Calculated properties

| Crystal | System | Theory | Remark | Result |
|---|---|---|---|---|
| substitutional P on Al sites at the RhAl(110)/O-terminated α-quartz SiO2(0001) coincidence interface | solute in place of Al, 3.3 Å away from the interface plane, areal density one solute per 1.25 nm², 10:6 cell matching, rotation angle 0°, SiO2 in-plane strains of 0.9% and -1.1% | r2SCAN | not checked against measurements; an idealized interface, with no sites tried inside the SiO2; the partner has distorted | segregation energy from a substitutional site in bulk RhAl (negative if bound) -1.64 eV |
| Si substituting for Rh at the Σ3 (111)[1-10] symmetric tilt grain boundary in RhAl with the CsCl structure | A = 0.61 nm² per solute | RPBE | not checked against measurements; the solute relaxes over 1 Å off that site | segregation energy from a substitutional site in bulk RhAl (negative if bound) (most stable site) -2.01 eV |